DFT results

Compound, Case, Theory, Remark, Zinc-67 quadrupolar coupling C_Q [MHz]
amorphous InGaZnO₄ (a-InGaZnO₄), "Zn atom (bonded to 4 O; 3.66 Å from the defect) at an O vacancy (charge 0; the missing O was bonded to 2 Ga and 1 Zn; nearest metals In at 2.1 Å, Zn at 2.1 Å, Ga at 2.2 Å, Ga at 2.9 Å and In at 3.2 Å)", LAK on r²SCAN geometries, such values missed their lab check; a learned potential made the glass, 20.2